Simulation summary

Q: What does PBEsol on HSE06 geometries give for the complex formed by a Ga vacancy defect and Se at the As position (VGa–SeAs) in zinc blende GaAs (F-43m) (q = -1, S = 1/2, approximate Cs symmetry) (remark: probably depends on the cell's size)?
A: The net unpaired spin on all arsenic atoms combined is 0.81 electrons, the net unpaired spin on all gallium atoms combined is 0.18 electrons and the net unpaired spin on all selenium atoms combined is 0.01 electrons.